DFT results

Within rev-vdW-DF2, the band of the O-H stretch of weakly hydrogen-bonded OH bonded to Si (the higher in wavenumber of 2 such; 2 modes per cell) at the reacting site before the step O-H* + SiMe3(NMe2) → O-SiMe3* + HNMe2 on alpha-cristobalite SiO2 (101) surface carrying 4.9 × 10¹⁴ single silanols/cm² (1.6 nm² cell) (remark: not checked against measurements) is found to have an infrared intensity (per cell, field normal to the surface) of 5.0 km/mol.